Simulation summary

Task: estimate the HSE06 result for a (010) slab of C₂H₆N₄O₄PRb (space group #43) (top layer H (out of NH), then NH (out of NH₂), CO, O, H (out of NH₂), NH, RbP, N (out of NH) and NH₂, from the bulk band edges).
Answer: E_vac − E_VBM 6.60 eV

Task: estimate the HSE06 result for a (101̄0) slab of lanthanum oxyselenide (space group #164) (top layer a half layer of Se, then LaO, from the bulk band edges).
Answer: E_vac − E_VBM 5.86 eV

Task: estimate the HSE06 result for the (01-12) surface of LaFe3(BO3)4 (space group R32) (ending in half a plane of O over FeB, half a plane of O and O, from the bulk band edges).
Answer: E_vac − E_VBM 7.33 eV

Task: estimate the r2SCAN result for a (100) slab of BaCaSn (space group #62) (top layer Ba, then Ca, from the bulk band edges).
Answer: E_vac − E_VBM 2.10 eV

Q: What does HSE06 give for a (101̄1) slab of La₅Si₃O₁₃ (space group #176) (top layer a half layer of O, then La, O, a half layer of O and LaSiO, from the bulk band edges)?
A: The E_vac − E_VBM is 2.50 eV.

Task: estimate the r2SCAN result for a (111) slab of GaAl₂N₃ (space group #8) (top layer Al₃N₃, then Ga₂AlN₃, from the bulk band edges).
Answer: E_vac − E_VBM 6.10 eV

Task: estimate the HSE06 result for a (110) slab of double perovskite Cs₂NaBiF₆ (top layer a half layer of F, then Cs₂NaBiF₂, from the bulk band edges).
Answer: E_vac − E_VBM 7.58 eV

Task: estimate the r2SCAN+rVV10 result for a (101̄7) slab of Bi₂SnTe₄ (space group #166) (top layer a half layer of Bi₂SnTe₂, then Te, from the bulk band edges).
Answer: E_vac − E_VBM 4.78 eV